Simulation summary

compound, system, functional, closest O(ads)–Mo(surf) contact [Å], closest C(ads)–Mo(surf) contact [Å], longest O-C bond length in the adsorbate [Å], internal C-H bond length of the adsorbate [Å], internal O-H bond length of the adsorbate [Å]
HCOOH adsorbed on Mo(321) precovered with 1.2 PhEt per nm², "1.67 nm² cell, PhEt: ethylbenzene", rev-vdW-DF2, 2.02, 2.29, 1.46, 1.10, 0.99